Computed values

[GFN1-xTB (tight binding)] CuPt-ordered GaAlAs₂, ε_[0001] = +1.5%, uniaxial: lowest ω_opt(Γ) (< 0 if imaginary) = 45.89 cm-1
[DFT-PBE] NbWTe₄ (niobium tungsten telluride), two-dimensional (2D) nanosheet: density of states N(E) averaged over approximately EF ± 0.2 eV = 0.678 states/eV per atom
[GFN1-xTB (tight binding)] CdZnGa₄O₈ (cadmium zinc gallium oxide) (#216): incompressibility = 87 GPa
[DFT (LDA)] delta2-MoN: density of states N(E) averaged over approximately EF ± 0.2 eV = 0.467 states/eV per atom, mean magnitude of the group velocity on the Fermi surface = 6.937 10⁵ m/s
[DFT-PBE] InAlO₃ (indium aluminum oxide) (#167): effective mass of electrons = 0.28 m_0
[PET-MAD-S 1.6 (machine-learned potential)] SnSi₇ (tin silicide) (#121): stiffness matrix element C44 = 59.72 GPa, ν_VRH = 0.247, theoretical Vickers hardness (Hv, empirical model) = 7.279 GPa, longitudinal acoustic velocity (polycrystalline average) = 6.906 km s⁻¹, S-wave velocity of the polycrystalline material = 4.002 km s⁻¹, θD^el = 473.8 K
[DFT-PBE] Mg2TiGeO6 (R3) (remark: doubtful: the differences between the cells may be largely numerical noise or rounding): effective mass of electrons = 1.39 m_0
[DFT-PBEsol] intermetallic TaW₂Nb (#216): ΔHf = -0.07 eV/atom